{"compound": "cyclo[CCHCH2CH(O)CHCH]_ads → cyclo[CCHCHCH(O)CHCH]_ads + H_ads at the ruthenium (10-15) surface", "method": "optB88-vdW//rev-vdW-DF2", "remark": "the same calculation in rev-vdW-DF2 missed its lab check", "barrier height from the adsorbed reactant to the transition state [eV]": 0.53}
{"compound": "MoCl4* → MoCl3* + Cl* on Mo(110) precovered with 7.1 NH/nm²", "system": "supercell area of 1.12 nm²", "method": "r²SCAN+rVV10//rev-vdW-DF2", "remark": "the same calculation in rev-vdW-DF2 missed its lab check on clean surfaces' barriers; the layer rearranges into a higher form than its reference, and a lower one may exist; it may split as it lands; the layer has a lower arrangement that the search missed; the barrier may be far too high, as the path may not begin at the reactant's lowest pose; the search may have missed a lower arrangement of the layer", "barrier height from the adsorbed reactant to the transition state [eV]": 0.43}